Calculated properties

Crystal  Functional  Shortest distance to an Al atom at the transition state of the lowest-barrier hop [angstrom]  zTS − z_top(clean) for the lowest-barrier hop [angstrom]  abs(ms) of the adatom from Hirshfeld partitioning, saddle point of the lowest-barrier hop [μB]
single Ir atom adsorbed on Al(111) at a biaxial strain of −1.5%  r2SCAN+rVV10  2.30  1.49  0.00